Computed values

HSE06 predicts that Bi on Ga's site in beta-Ga2O3 (C2/m) (charge +1, spin 1/2, on the Ga site with 6 O at a mean 2.00 Å, about Cs symmetry, nucleus: Bi with 6 O at 2.14 to 2.25 Å, part of the defect and with the most spin) (remark: the isotropic part lacks core polarization) has a principal ²⁰⁹Bi hyperfine value (smallest in size) of 29922 MHz, a principal ²⁰⁹Bi hyperfine value (middle in size) of 29947 MHz and a principal ²⁰⁹Bi hyperfine value (largest in size) of 29955 MHz.